DFT results

Formula & Space group & System & Functional & Remark & Local Arrhenius slope at 300 °C, as an activation energy, of the net-transport (not tracer) diffusivity of Ir [eV] & log₁₀ of the Ir diffusivity for net mass transport (not the tracer diffusivity) in cm²/s at 100 °C & log₁₀ of the Ir diffusivity for net mass transport (not the tracer diffusivity) in cm²/s at 300 °C & log₁₀ of the Ir diffusivity for net mass transport (not the tracer diffusivity) in cm²/s at 400 °C & D$_{0}$ of Ir for net transport (not tracer diffusion) [cm²/s] \\
\hline
IrAl intermetallic & Pm$\bar{3}$m & stoichiometric composition & PBEsol + transition-state theory with r2SCAN vibrations & the same calculation in r2SCAN missed its lab check on diffusion in compounds; pairs of vacancies form at almost no cost in this crystal; a lower path may exist & 3.34 & -48.0 & -32.3 & -27.9 & 0.001 \\